DFT results

HSE06+SOC (our DFT code) gives B for Si in plane 3 (site 2, with 4 Si as neighbours) at a contact of amorphous Ti0.33Si0.67 on Si, sample 3 an energy of segregation from the bulk of -0.542 eV and a change in electron Schottky barrier height of 0.809 eV.
PET-MAD (a learned potential, unrelaxed) gives Sb substituting for Si on the film side of the interface between Si and amorphous Ti₀.₅₀Si₀.₅₀ (sample 22, site 1, coordinated by 1 Ti and 4 Si) an energy of segregation from the bulk of -0.455 eV.
r²SCAN gives the (112̄2) ruthenium grain boundary a GB energy of 0.784 J/m^2, an excess volume per unit area of 0.133 Å and a specific GB resistivity γ of 0.4025 fΩ m².
PET-MAD (a learned potential) predicts that Al hopping along O-Si⁴⁺-O at a Si(001)/SiO2 interface, model B (around 1: Si-O-Si 123° and 150°) has an E_f (relative to the atom in c-Si) of 1.03 eV and a total-energy change for the migration step of -0.674 eV.
r2SCAN (our DFT code, relaxing) predicts that a Σ = 7 (123) CSL boundary in molybdenum (second structure) with interstitial carbon in cavity 2 has a segregation energy per defect of -1.85 eV, an excess volume per unit area of 0.356 Å and a specific GB resistivity γ of 0.8718 fΩ m².
PET-MAD (a learned potential) gives the S jump across Si(II)-O-Si(IV) bridge no. 29 (bond angle 171°) in model A of the SiO₂/Si(001) interface an E_f (relative to the atom in c-Si) of 1.89 eV and a hopping barrier of 0.766 eV.
PET-MAD (a learned potential, unrelaxed) predicts that sample 1 of the Si₀.₅Ge₀.₅/amorphous Ti₀.₅₀(Si,Ge)0.50 junction with Si replaced by S at site 1 of plane 1 (neighbour shell of 1 Ti, 1 Ge and 3 Si) has an energy of segregation from the bulk of -0.75 eV.
LDA (SIESTA, unrelaxed, minimal basis) gives a (10-15) grain boundary in Ru with C in hole 2 and C for its roomy atom and S for its tight atom a specific GB resistivity γ of 0.5896 fΩ m².
HSE06+SOC predicts that B_Ge in the amorphous layer of the a-Ti₀.₅₀(Si,Ge)0.50/Si₀.₅Ge₀.₅ contact (sample 13, site 1, neighbors: 5 Ti + 1 Ge) has an energy of segregation from the bulk of -0.252 eV and a change in electron Schottky barrier height of 0.152 eV.
PET-MAD (a learned potential) gives O₂ on an initially clean palladium (111) face an O₂ dissociation barrier of 0.00 eV and an O₂ dissociative adsorption energy E_ads of -4.36 eV.
r2SCAN (VASP, unrelaxed) gives a substitutional selenium impurity at the a-Ti₀.₅₀(Si,Ge)0.50-on-Si₀.₅Ge₀.₅ contact (sample 14, atomic plane 4, Si site 1, first shell of 2 Ge and 2 Si) an energy of segregation from the bulk of -0.352 eV and a change in electron Schottky barrier height of -0.597 eV.
PET-OMATPES (a learned potential) gives a Σ5(210) grain boundary in Co with B in hole 1 and O in hole 2 and O for its roomy atom a segregation energy per defect of -1.66 eV, a GB energy of -4.28 J/m^2 and an excess volume per unit area of 2.62 Å.
r²SCAN gives the Mo Σ17(334) boundary (S in interstitial void no. 3) a segregation energy per defect of -2.66 eV, a GB energy of 0.57 J/m^2, an excess volume per unit area of 0.523 Å and a specific GB resistivity γ of 0.8315 fΩ m².
HSE06 (CP2K, on a learned potential's structure, spin orbit: False) predicts that P hop at Si(111)/SiO₂ (interface model A, ε = -5.0%, path Ge→O→Si⁴⁺, Ge in place of Si³⁺, across bridge 25, θ(Si-O-Si) = 142°) has an E_f (relative to the atom in c-Si) of 1.62 eV and a total-energy change for the migration step of 1.39 eV.
PET-MAD (a learned potential) predicts that a (101̄2) Ru grain boundary containing one O atom in each of interstitial voids 1 and 3 has a segregation energy per defect of -1.52 eV, a GB energy of -2.10 J/m^2 and an excess volume per unit area of 1.18 Å.
r2SCAN (our DFT code, relaxing) predicts that the Σ17(410) CSL boundary of Mo has a GB energy of 2.15 J/m^2 and an excess volume per unit area of 0.233 Å.
r2SCAN (VASP, relaxed) gives Sn for Ge in plane 5 (site 8, with 1 Ge and 3 Si as neighbours) at a contact of amorphous Ti0.50(Si,Ge)0.50 on Si0.5Ge0.5, wide sample 2 an energy of segregation from the bulk of -0.052 eV, a change in electron Schottky barrier height of -0.00569 eV and a volume increase due to the dopant of 6.20 Å3.
r2SCAN (our DFT code, on VASP's structure, k points: 4) predicts that Ga substituting for Si on the film side of the interface between Si and amorphous Ti₀.₅₀Si₀.₅₀ (sample 15, site 8, coordinated by 7 Ti and 2 Si) has an energy of segregation from the bulk of -0.414 eV and a change in electron Schottky barrier height of -0.0202 eV.
r2SCAN (our DFT code, on a learned potential's structure, mesh ang: 45) gives the Cu Σ5(100) twist boundary (model 2) a GB energy of 1.03 J/m^2.
BEEF-vdW (VASP) gives O on Ni(111) under +4% strain an adsorption energy of oxygen at a coverage of 1/4 ML of -2.32 eV, an O adsorption energy (θ = 1/4 → 1/2 ML) of -1.51 eV and a ΔE_ads(O, 1/2 → 1 ML) of -0.243 eV.
r²SCAN gives a Σ27(115) CSL boundary in copper with interstitial C in void 1 and C substituted for the loosely packed Cu atom in the 2-fold cell a segregation energy per defect of -0.939 eV, a GB energy of -0.102 J/m^2, an excess volume per unit area of 0.836 Å and a specific GB resistivity γ of 0.7491 fΩ m².
LDA (SIESTA, on a learned potential's structure, single-ζ) predicts that a Σ5(310) grain boundary in W with B in hole 1, in a 3-fold cell has a specific GB resistivity γ of 1.080 fΩ m².
LDA (CP2K, unrelaxed, minimal basis) gives a Σ17(530) grain boundary in Cu with S for its roomy atom and S for its tight atom a specific GB resistivity γ of 0.7718 fΩ m².
r²SCAN predicts that the As dopant occupying Si site 4 in plane 2 of an amorphous Ti₀.₅₀Si₀.₅₀ contact to Si (1 Ti and 4 Si nearest neighbors, sample 15) has a volume increase due to the dopant of 3.68 Å3, a residual energy following removal of the dopant impurity of 0.0010 eV and an unsigned residual change in volume following dopant removal of 0.34 Å3.